DFT results

Si0.5Ge0.5(100)-(2×1), with one H on each dimer atom, surface Ge atom (bonded to H and 2 Ge, and to Sn of the adsorbate; 0.1 Å above the adsorbate-free surface's top heavy atom) beside reacted Sn(NMe2)4 (split into C6H18N3Sn (on Ge) and C2H6N (on Si)), coverage 0.82 per nm²; r²SCAN ΔSCF on r²SCAN+rVV10 geometries (remark: its lab check passed, but had no case like this; one random arrangement of the alloy; a 3p hole stands in for the 3d one; other products may be lower); binding energy Eb of the germanium 3d5/2 level with respect to the vacuum level of the surface without adsorbates (calibrated to one measured line): 33.84 eV; XPS chemical shift of Ge 3d5/2 from the substrate component: 0.21 eV; initial-state contribution to the Ge 3d5/2 core-level shift relative to the substrate peak: 0.10 eV; final-state contribution to the Ge 3d5/2 core-level shift relative to the substrate peak: 0.11 eV
bare Ge(100) slab with p(2×2) dimer buckling, surface Ge atom (bonded to 3 Ge, and to Ga of the adsorbate; 0.3 Å below the adsorbate-free surface's top heavy atom) beside reacted GaMe3 (split into C2H6Ga (on Ge) and CH3 (on Ge)), coverage 0.78 × 10¹⁴ cm⁻²; HSE06 ΔSCF on r²SCAN+rVV10 geometries (remark: its lab check passed, but had no case like this; a 3p hole stands in for the 3d one; other products may be lower); binding energy Eb of the germanium 3d5/2 level with respect to the vacuum level of the surface without adsorbates (calibrated to one measured line): 33.71 eV; XPS chemical shift of Ge 3d5/2 from the substrate component: -0.11 eV
low-cristobalite SiO2 (101) facet terminated by single silanols at 4.9/nm², Ge atom (in F3Ge; bonded to 3 F, and to O of the surface) of reacted GeF4 (split into F3GeHO (with OH from the slab, with no bond to the surface) and F (on Si)), coverage 0.61 × 10¹⁴ cm⁻²; r²SCAN ΔSCF on r²SCAN+rVV10 geometries (remark: its lab check passed, but had no case like this; a 3p hole stands in for the 3d one; other products may be lower); binding energy Eb of the germanium 3d5/2 level with respect to the vacuum level of the surface without adsorbates (calibrated to one measured line): 39.23 eV
gaseous tetraethoxygermane (Ge(OEt)4), Ge atom (bonded to 4 O), isolated molecule; PBEsol ΔSCF on r²SCAN+rVV10 geometries (remark: a 3p hole stands in for the 3d one); vacuum-referenced Ge 3d5/2 core-level binding energy calibrated against one experimental peak: 37.00 eV; Ge 3d5/2 XPS peak shift in binding energy, referenced to Ge with 4 bonded H neighbours in GeH4 vapour: 0.15 eV
gaseous bis(bis(trimethylsilyl)amido)germanium (Ge(hmds)2), Ge atom (bonded to 2 N), free molecule; PBEsol ΔSCF on r²SCAN+rVV10 geometries (remark: a 3p hole stands in for the 3d one); vacuum-referenced Ge 3d5/2 core-level binding energy calibrated against one experimental peak: 35.56 eV; Ge 3d5/2 XPS peak shift in binding energy, referenced to Ge with 4 bonded H neighbours in GeH4 vapour: -1.29 eV
fluorinated (110)-oriented rutile GeO2 with surface F densities of 5.6 nm⁻² (terminal) and 5.6 nm⁻² (bridging); r²SCAN ΔSCF on r²SCAN+rVV10 geometries (remark: its lab check passed, but had no case like this; a 3p hole stands in for the 3d one); Ge 3d5/2 binding energy (interior line, about 6 Å deep, referenced to the vacuum level, calibrated to one measured line): 39.77 eV
gaseous bis(1-dimethylamino-2-methyl-2-propoxo)germanium (Ge(dmamp)2), Ge atom (bonded to 2 O and N), free molecule; r²SCAN ΔSCF on r²SCAN+rVV10 geometries (remark: a 3p hole stands in for the 3d one); vacuum-referenced Ge 3d5/2 core-level binding energy calibrated against one experimental peak: 34.71 eV; Ge 3d5/2 XPS peak shift in binding energy, referenced to Ge with 4 bonded H neighbours in GeH4 vapour: -2.14 eV; Ge 3d5/2 initial-state shift vs. Ge bound to 4 H in GeH4(g): -1.28 eV; core-hole screening part of the Ge 3d5/2 CLS relative to Ge coordinated to 4 H in an isolated GeH4 molecule: -0.86 eV
gaseous germylene (GeH2), Ge atom (bonded to 2 H), free molecule; HSE06 ΔSCF on r²SCAN+rVV10 geometries (remark: a 3p hole stands in for the 3d one); vacuum-referenced Ge 3d5/2 core-level binding energy calibrated against one experimental peak: 37.55 eV; Ge 3d5/2 XPS peak shift in binding energy, referenced to Ge with 4 bonded H neighbours in GeH4 vapour: 0.70 eV